DFT results

Calculations on OsRu₃Nd₄Si₄ in P4̄m2 with r²SCAN yield a volume of 20.6 Å3/atom.